Sn3Ta2Se10 in P-3m1, trigonal
functional: r2SCAN+D3(BJ)
a-axis length: 3.696 angstrom
c: 31.12 angstrom

PtCoY2C in P4/mmm, tetragonal
functional: r2SCAN
a-axis length: 4.954 angstrom
c: 3.566 angstrom

ReO3-type tungsten trioxide, point defect Pt_W, 11.1% Pt
functional: r2SCAN
a-axis length: 3.803 angstrom
doped-site bond distance d_avg, averaged over the 6 nearest neighbours: 1.919 angstrom
relative variation of the volume per atom: 0.510 %

InSrBa2O in P4/mmm, tetragonal
functional: r2SCAN
a-axis length: 5.572 angstrom
c: 5.106 angstrom

GeHfO3 in R3m, rhombohedral, point defect Al_Ge, 1 in 7
functional: r2SCAN
a-axis length: 5.777 angstrom
c: 7.298 angstrom
doped-site bond distance d_avg, averaged over the 3 nearest neighbours: 1.838 angstrom
relative variation of the volume per atom: -0.044 %

ZnCu2GeTe4 in I-42m, tetragonal, point defect Ga_Ge, 1 in 5
functional: r2SCAN
a-axis length: 6.017 angstrom
c: 11.98 angstrom
doped-site bond distance d_avg, averaged over the 4 nearest neighbours: 2.636 angstrom
relative variation of the volume per atom: -0.487 %

LaTiGe3 in P63/mmc, Gd substituting for La, 1 in 6
functional: PBEsol
a-axis length: 6.243 angstrom
c: 5.818 angstrom
doped-site bond distance d_avg, averaged over the 12 nearest neighbours: 3.168 angstrom
relative variation of the volume per atom: -0.747 %

MoW3Se6Te2 in Pmm2, orthorhombic
functional: r2SCAN+D3(BJ)
a-axis length: 3.359 angstrom
b-axis length: 13.41 angstrom
c: 5.811 angstrom

Ga2BaSi2 in Cmcm, orthorhombic
functional: r2SCAN
a-axis length: 4.281 angstrom
b-axis length: 10.74 angstrom
c: 9.972 angstrom

GaIn2Sc5N8 in Cm, monoclinic
functional: r2SCAN
a-axis length: 20.71 angstrom
b-axis length: 3.205 angstrom
c: 5.547 angstrom

WNbTa2C2 in P3m1, trigonal
functional: r2SCAN
a-axis length: 3.102 angstrom
c: 9.725 angstrom

In3Al2As5 in I-4m2
functional: r2SCAN
a-axis length: 4.190 angstrom
c: 29.74 angstrom

YV2Pd9 in P4/mmm, Au substituting for Pd (site 2 of 4), 1 in 18
functional: r2SCAN
a-axis length: 3.951 angstrom
c: 11.94 angstrom
doped-site bond distance d_avg, averaged over the 12 nearest neighbours: 2.797 angstrom
relative variation of the volume per atom: 0.779 %

InYSe3 in R3m, rhombohedral, point defect S_Se (next to 1 In), 1 in 21
functional: r2SCAN+D3(BJ)
a-axis length: 4.132 angstrom
c: 28.89 angstrom
average nearest-neighbor distance at the doped site: 2.434 angstrom
relative variation of the volume per atom: -0.577 %

2H-copper aluminum oxide, point defect Pd_Al, 1 in 8
functional: r2SCAN
a-axis length: 2.884 angstrom
c: 11.34 angstrom
doped-site bond distance d_avg, averaged over the 6 nearest neighbours: 2.063 angstrom
relative variation of the volume per atom: 3.144 %

Ca6SeTe5 in C2/m, monoclinic, point defect I_Te (site 1 of 3), 1 in 20
functional: r2SCAN
a-axis length: 7.726 angstrom
b-axis length: 13.36 angstrom
c: 7.725 angstrom
doped-site bond distance d_avg, averaged over the 6 nearest neighbours: 3.316 angstrom
relative variation of the volume per atom: -0.166 %

Zr2TiGeO8 in I-4, Al substituting for Ge, 1 in 4
functional: r2SCAN
a-axis length: 4.924 angstrom
c: 10.50 angstrom
doped-site bond distance d_avg, averaged over the 4 nearest neighbours: 1.791 angstrom
relative variation of the volume per atom: -0.058 %

ZrTl2Br6 in R-3, rhombohedral
functional: r2SCAN+rVV10
a-axis length: 7.476 angstrom
c: 17.76 angstrom
crystallographic density D_x: 5.677 g/cm^3
average distance from each atom to its closest neighbor: 2.785 angstrom
average distance from Tl to its 9 nearest neighbors: 3.570 angstrom

SnGe5Si2 in I-4, tetragonal, point defect Pb_Sn, 1 in 5
functional: r2SCAN
a-axis length: 5.730 angstrom
c: 11.42 angstrom
doped-site bond distance d_avg, averaged over the 4 nearest neighbours: 2.667 angstrom
relative variation of the volume per atom: 0.419 %

SnGeSi3 in C2/m, monoclinic
functional: PBEsol
a-axis length: 6.979 angstrom
b-axis length: 4.030 angstrom
c: 16.67 angstrom

PtFeRuV in Pmmm, orthorhombic, point defect Pd_Pt, 1 in 8
functional: r2SCAN
remark: doubtful
a-axis length: 3.591 angstrom
b-axis length: 3.820 angstrom
c: 3.984 angstrom
doped-site bond distance d_avg, averaged over the 12 nearest neighbours: 2.688 angstrom
relative variation of the volume per atom: -0.040 %

Ga2Rh3V in P4/mmm, tetragonal, point defect Zn_Ga, 1 in 8
functional: r2SCAN
a-axis length: 2.857 angstrom
c: 9.900 angstrom
doped-site bond distance d_avg, averaged over the 12 nearest neighbours: 2.687 angstrom
relative variation of the volume per atom: -0.170 %

Pt3MgO6 in Cmmm, orthorhombic
functional: r2SCAN
a-axis length: 7.094 angstrom
b-axis length: 9.910 angstrom
c: 3.187 angstrom

AuPt5Ca6 in Immm, orthorhombic
functional: r2SCAN
a-axis length: 4.932 angstrom
b-axis length: 6.983 angstrom
c: 14.81 angstrom
crystallographic density D_x: 9.202 g/cm^3
average distance from each atom to its closest neighbor: 3.001 angstrom
minimum nearest-neighbour distance: 2.989 angstrom